Simulation summary

SiHCl2 on CH3-covered, Si-terminated TaSi2(10-12) (CH3 coverage 7.9 nm⁻²), 1.53 nm² cell by rev-vdW-DF2 (remark: the surface itself rearranges; the layer rearranges into a higher form than its reference, and a lower one may exist; an adsorbed state may be short-lived; the layer has a lower arrangement that the search missed) => minimum Si(ads)-Si(surf) bond distance 2.63 Å, shortest interfacial Si–Ta bond, adsorbate Si to surface Ta 2.66 Å, shortest interfacial H–Ta bond, adsorbate H to surface Ta 1.89 Å, largest Cl-Si bond length inside the adsorbate 2.18 Å, length of the Si–H bond in the adsorbed state 1.68 Å